Simulation summary

| Compound | Symmetry | System | Theory | Remark | Surface energy σ (at mid-range chemical potentials) [J m⁻²] |
|---|---|---|---|---|---|
| Rh2Si(100) | Pnma | outer planes as cut: Rh/Si/Si/Rh at depths of 0.0/0.3/0.7/1.0 Å, axes: 5.5 × 3.9 × 7.4 Å | RPBE//rev-vdW-DF2 | not checked against measurements | 1.63 |